compound	case	theory	remark	result
BPSG with an atomic ratio B:P:Si = 3:2:14 (modeled as Si28B6P4O75)	reaction Si-O + NH3 → Si-NH2 + H-O of one molecule with one Si-O bond, at one 1.66 Å bond picked for a low transition state, with the attacked Si bonded to 4 O, and the leaving O to 1 P and 1 Si at an angle of 123° to the bond, before the molecule comes	r²SCAN+rVV10	the glass is a bond-switching model	q_Bader(attacked Si) 3.26 e; net Bader charge on the departing O -1.59 e
hydrogenated amorphous silicon carbide (SiC:H) with 42% H (modelled as Si40C44H60)	reaction Si-H + HCl → Si-Cl + H2 of one molecule with one Si-H bond, at one 1.49 Å bond picked for a low transition state, with the attacked Si bonded to 1 H and 3 C, and the leaving H to 1 Si, before the molecule comes	r²SCAN+rVV10	the glass is a bond-switching model	q_Bader(attacked Si) 2.72 e; net Bader charge on the departing H -0.67 e
organosilicate glass (SiCOH) with two methyl groups to three Si (modelled as Si27C18O45H54)	reaction Si-CH3 + CH3OH → Si-OCH3 + CH4 of one molecule with one Si-CH3 bond, at one 1.83 Å bond picked as typical, with the attacked Si bonded to 3 O and 1 C, and the leaving C to 3 H and 1 Si at angles of 108°, 111° and 113° to the bond, in the product	r²SCAN+rVV10	the glass is a bond-switching model	q_Bader(attacked Si) 3.25 e; QTAIM charge of the molecule's O atom -1.39 e
amorphous SiN:H network in which H makes up 20% of the atoms (Si44N62H26 cell)	reaction Si-H + H2S → Si-SH + H2 of one molecule with one Si-H bond, at one 1.48 Å bond picked for a low transition state, with the attacked Si bonded to 1 H and 3 N, and the leaving H to 1 Si, at the transition state	r²SCAN+rVV10	the glass is a bond-switching model; other bonds change too	q_Bader(attacked Si) 2.98 e; net Bader charge on the departing H -0.20 e; QTAIM charge of the molecule's S atom -0.57 e; Bader effective charge of the H atom that undergoes transfer 0.05 e
SiO2 with an amorphous structure	reaction Si-O + HCl → Si-Cl + H-O of one molecule with one Si-O bond, one typical site, d(Si–O) = 1.62 Å, ∠Si–O–Si = 142°, attacked Si coordination 4 O, leaving O coordination 2 Si, molecule not yet present	r²SCAN+rVV10	a learned potential made the glass	q_Bader(attacked Si) 3.25 e; net Bader charge on the departing O -1.64 e
silicon-rich hydrogenated amorphous silicon nitride (SiN:H) with 13% H (modelled as Si52N56H16)	reaction Si-Si + HF → Si-F + H-Si of one molecule with one Si-Si bond, at one 2.6 Å bond picked for a low transition state, with the attacked Si bonded to 2 N and 2 Si, and the leaving Si to 1 N and 3 Si at angles of 109°, 112° and 126° to the bond, in the product	r²SCAN+rVV10	the glass is a bond-switching model	q_Bader(attacked Si) 2.34 e; net Bader charge on the departing Si 1.70 e; QTAIM charge of the molecule's F atom -0.87 e; Bader effective charge of the H atom that undergoes transfer -0.66 e
ZrSiO4 with an amorphous structure	reaction Si-O + H2O → Si-OH + H-O of one molecule with one Si-O bond, at one 1.62 Å bond picked for a low product, with the attacked Si bonded to 4 O, and the leaving O to 1 Si and 2 Zr at angles of 90° and 171° to the bond, at the transition state	r²SCAN+rVV10	a learned potential made the glass; other bonds change too; the attacked bond doesn't fully break; a higher saddle may lie on the way	q_Bader(attacked Si) 3.22 e; net Bader charge on the departing O -1.47 e; QTAIM charge of the molecule's O atom -1.36 e; Bader effective charge of the H atom that undergoes transfer 0.64 e
OSG network (SiCOH) of composition Si30C10O55H30 with a third as many CH3 groups as silicon atoms	reaction Si-O + H2O → Si-OH + H-O of one molecule with one Si-O bond, after reaction at a typical 1.6 Å bond between the Si under attack (4 O neighbors) and the leaving O (2 Si neighbors, bond angle 164°)	r²SCAN+rVV10	the glass is a bond-switching model	q_Bader(attacked Si) 3.26 e; net Bader charge on the departing O -1.47 e; QTAIM charge of the molecule's O atom -1.47 e; Bader effective charge of the H atom that undergoes transfer 0.65 e
Si2N2O with an amorphous structure	reaction Si-O + HBr → Si-Br + H-O of one molecule with one Si-O bond, selected typical bond: 1.63 Å, target Si coordination: 2 O and 2 N, leaving O coordination: 2 Si, bond angle at that O: 135°, reported for the transition state	r²SCAN+rVV10	a learned potential made the glass; the highest of 2 saddles	q_Bader(attacked Si) 3.15 e; net Bader charge on the departing O -1.60 e; QTAIM charge of the molecule's Br atom -0.34 e; Bader effective charge of the H atom that undergoes transfer 0.32 e
phosphosilicate glass (PSG) with P:Si = 1:8 (Si32P4O74 model)	reaction Si-O + HCl → Si-Cl + H-O of one molecule with one Si-O bond, one site picked for a low TS, d(Si–O) = 1.63 Å, CN(attacked Si) = 4 O, CN(leaving O) = 2 Si, θ(Si–O–Si) = 137°, pre-reactive complex	r²SCAN+rVV10	the glass is a bond-switching model	q_Bader(attacked Si) 3.27 e; net Bader charge on the departing O -1.63 e; QTAIM charge of the molecule's Cl atom -0.37 e; Bader effective charge of the H atom that undergoes transfer 0.36 e
Si32C16O48H32 supercell representing OSG (SiCOH) with one CH2 bridge per three oxygen bridges	reaction Si-O + HF → Si-F + H-O of one molecule with one Si-O bond, TS, one representative site with initial d(Si–O) = 1.62 Å and ∠Si–O–Si = 144°, attacked Si neighbors 4 O, leaving O neighbors 2 Si	r²SCAN+rVV10	the glass is a bond-switching model	q_Bader(attacked Si) 3.27 e; net Bader charge on the departing O -1.56 e; QTAIM charge of the molecule's F atom -0.82 e; Bader effective charge of the H atom that undergoes transfer 0.69 e
fluorosilicate glass (SiOF) with 7% F (modelled as Si36F8O68)	reaction Si-F + HBr → Si-Br + HF of one molecule with one Si-F bond, at one 1.58 Å bond picked for a low transition state, with the attacked Si bonded to 1 F and 3 O, and the leaving F to 1 Si, with the molecule beside it, before it reacts	r²SCAN+rVV10	the glass is a bond-switching model	q_Bader(attacked Si) 3.28 e; net Bader charge on the departing F -0.84 e; QTAIM charge of the molecule's Br atom -0.13 e; Bader effective charge of the H atom that undergoes transfer 0.16 e